Simulation summary

Compound  Method  Remark  Result
LuS(100) grown on Ba$_3$SnO(100)  r²SCAN+rVV10  -  work of separation 1.53 J/m²; shortest distance across 2.09 Å; contact potential -0.23 eV
Cu(111) on Si-ended La2SiO5(010) (X1 oxyorthosilicate structure)  r²SCAN+rVV10  this method failed a lab check: a work of adhesion's change between two substrates  work of separation 0.82 J/m²; work of adhesion (at most twice the metal's surface energy) 0.82 J/m²; contact angle 124 degrees